DFT results

Sn hopping between interstitial positions in theta-Al2O3 (path: the lowest for long-range travel along one line, charge 0) was studied in r2SCAN (remark: a rival form or path lies close; not checked against measurements), where its migration barrier at a hydrostatic volume change of -1.5% equals 0.560 eV, its migration barrier at a hydrostatic volume change of +1.5% equals 0.443 eV, its migration barrier at -2% biaxial strain in the (001) plane equals 0.510 eV, its migration barrier at -1% strain under uniaxial stress along [100] equals 0.530 eV and its migration barrier at +1% strain under uniaxial stress along [100] equals 0.472 eV.

Within r2SCAN, Al migration by the interstitial mechanism in α-quartz GeO2 [P3121] (path: the lowest for long-range travel along one line, charge +3) (remark: a rival form or path lies close; not checked against measurements) is found to have a migration barrier at a hydrostatic volume change of -1.5% of 0.432 eV, a migration barrier at a hydrostatic volume change of +1.5% of 0.450 eV, a migration barrier at -2% biaxial strain in the (001) plane of 0.440 eV, a migration barrier at +2% biaxial strain in the (001) plane of 0.433 eV, a migration barrier at -1% strain under uniaxial stress along [100] in the most favourable orientation of 0.437 eV and a migration barrier at +1% strain under uniaxial stress along [100] in the most favourable orientation of 0.430 eV.

Within r2SCAN, B-vacancy-assisted migration of B-site Si in zincblende BAs (path: the lowest for long-range travel, charge -2) (remark: a rival form or path lies close; not checked against measurements) is found to have a migration barrier at a hydrostatic volume change of -1.5% of 3.731 eV, a migration barrier at a hydrostatic volume change of +1.5% of 3.661 eV, a migration barrier at -2% biaxial strain in the (001) plane in the most favourable orientation of 3.532 eV, a migration barrier at +2% biaxial strain in the (001) plane in the most favourable orientation of 3.433 eV, a migration barrier at -1% strain under uniaxial stress along [110] in the most favourable orientation of 3.640 eV and a migration barrier at +1% strain under uniaxial stress along [110] in the most favourable orientation of 3.640 eV.

Pt hopping between interstitial positions in InP (path: the lowest for long-range travel, charge 0) was studied in r2SCAN (remark: this method missed its lab check), where its migration barrier at a hydrostatic volume change of -1.5% equals 0.877 eV, its migration barrier at a hydrostatic volume change of +1.5% equals 0.913 eV, its migration barrier at -2% biaxial strain in the (001) plane in the most favourable orientation equals 0.913 eV, its migration barrier at -1% strain under uniaxial stress along [110] in the most favourable orientation equals 0.877 eV and its migration barrier at +1% strain under uniaxial stress along [110] in the most favourable orientation equals 0.879 eV.

Ni migration by the interstitial mechanism in cubic Y2O3 [Ia-3] (path: the lowest for long-range travel, charge 0) was studied in r2SCAN (remark: a rival form or path lies close; not checked against measurements), where its migration barrier at a hydrostatic volume change of -1.5% equals 1.515 eV, its migration barrier at a hydrostatic volume change of +1.5% equals 1.629 eV, its migration barrier at -1% strain under uniaxial stress along [110] in the most favourable orientation equals 1.529 eV and its migration barrier at +1% strain under uniaxial stress along [110] in the most favourable orientation equals 1.562 eV.

Ti hopping between interstitial positions in AlAs (path: the lowest for long-range travel, charge +1) was studied in r2SCAN (remark: not checked against measurements), where its migration barrier at a hydrostatic volume change of -1.5% equals 2.045 eV, its migration barrier at a hydrostatic volume change of +1.5% equals 1.877 eV, its migration barrier at -2% biaxial strain in the (001) plane in the most favourable orientation equals 2.054 eV, its migration barrier at +2% biaxial strain in the (001) plane in the most favourable orientation equals 1.819 eV, its migration barrier at -1% strain under uniaxial stress along [110] in the most favourable orientation equals 1.964 eV and its migration barrier at +1% strain under uniaxial stress along [110] in the most favourable orientation equals 1.914 eV.

Within r2SCAN, Ni hopping between interstitial positions in wurtzite BeO (path: the lowest for long-range travel within one plane, charge 0) (remark: a rival form or path lies close; not checked against measurements) is found to have a migration barrier at a hydrostatic volume change of -1.5% of 0.463 eV, a migration barrier at a hydrostatic volume change of +1.5% of 0.458 eV, a migration barrier at -2% biaxial strain in the (001) plane of 0.480 eV, a migration barrier at +2% biaxial strain in the (001) plane of 0.395 eV, a migration barrier at -1% strain under uniaxial stress along [100] in the most favourable orientation of 0.382 eV and a migration barrier at +1% strain under uniaxial stress along [100] in the most favourable orientation of 0.411 eV.

Within r2SCAN, Zn-vacancy-assisted migration of Zn-site Cd in zincblende ZnS (path: the lowest for long-range travel, charge -2) (remark: a rival form or path lies close; not checked against measurements) is found to have a migration barrier at a hydrostatic volume change of -1.5% of 1.359 eV, a migration barrier at a hydrostatic volume change of +1.5% of 1.398 eV, a migration barrier at -2% biaxial strain in the (001) plane in the most favourable orientation of 1.209 eV, a migration barrier at +2% biaxial strain in the (001) plane in the most favourable orientation of 1.304 eV, a migration barrier at -1% strain under uniaxial stress along [110] in the most favourable orientation of 1.319 eV and a migration barrier at +1% strain under uniaxial stress along [110] in the most favourable orientation of 1.368 eV.

Within r2SCAN, Ca hopping between interstitial positions in GaP (path: the lowest for long-range travel, charge +2) (remark: not checked against measurements) is found to have a migration barrier at a hydrostatic volume change of -1.5% of 1.619 eV, a migration barrier at a hydrostatic volume change of +1.5% of 1.517 eV, a migration barrier at -2% biaxial strain in the (001) plane in the most favourable orientation of 1.632 eV, a migration barrier at +2% biaxial strain in the (001) plane in the most favourable orientation of 1.478 eV, a migration barrier at -1% strain under uniaxial stress along [110] in the most favourable orientation of 1.529 eV and a migration barrier at +1% strain under uniaxial stress along [110] in the most favourable orientation of 1.493 eV.

Pt hopping between interstitial positions in A-type La2O3 (path: the lowest for long-range travel within one plane, charge 0) was studied in r2SCAN (remark: a rival form or path lies close; not checked against measurements), where its migration barrier at a hydrostatic volume change of -1.5% equals 1.016 eV, its migration barrier at a hydrostatic volume change of +1.5% equals 1.077 eV, its migration barrier at -2% biaxial strain in the (001) plane equals 0.981 eV, its migration barrier at +2% biaxial strain in the (001) plane equals 1.091 eV, its migration barrier at -1% strain under uniaxial stress along [100] in the most favourable orientation equals 1.109 eV and its migration barrier at +1% strain under uniaxial stress along [100] in the most favourable orientation equals 1.076 eV.

Within r2SCAN, K migration by the interstitial mechanism in 3C-SiC [F-43m] (path: the lowest for long-range travel, charge +1) (remark: a change of spin could lower the barrier; not checked against measurements) is found to have a migration barrier at a hydrostatic volume change of -1.5% of 1.639 eV, a migration barrier at a hydrostatic volume change of +1.5% of 1.506 eV, a migration barrier at -2% biaxial strain in the (001) plane in the most favourable orientation of 1.618 eV, a migration barrier at +2% biaxial strain in the (001) plane in the most favourable orientation of 1.427 eV, a migration barrier at -1% strain under uniaxial stress along [110] in the most favourable orientation of 1.663 eV and a migration barrier at +1% strain under uniaxial stress along [110] in the most favourable orientation of 1.627 eV.

He hopping between interstitial positions in GaAs (path: the lowest for long-range travel, charge 0) was studied in r2SCAN (remark: this method missed its lab check), where its migration barrier at a hydrostatic volume change of -1.5% equals 0.706 eV, its migration barrier at a hydrostatic volume change of +1.5% equals 0.667 eV, its migration barrier at -2% biaxial strain in the (001) plane in the most favourable orientation equals 0.710 eV, its migration barrier at +2% biaxial strain in the (001) plane in the most favourable orientation equals 0.652 eV, its migration barrier at -1% strain under uniaxial stress along [110] in the most favourable orientation equals 0.676 eV and its migration barrier at +1% strain under uniaxial stress along [110] in the most favourable orientation equals 0.662 eV.

Within r2SCAN, Fe hopping between interstitial positions in rhombohedral LaAlO3 [R-3c] (path: the lowest for long-range travel along one line, charge +3) (remark: rough, as the host's stress is far from linear; a rival form or path lies close; the supercell may bias an open shell's anisotropy; a doubtful electronic state; not checked against measurements) is found to have a migration barrier at a hydrostatic volume change of -1.5% of 2.385 eV, a migration barrier at a hydrostatic volume change of +1.5% of 2.181 eV and a migration barrier at +2% biaxial strain in the (001) plane of 1.837 eV.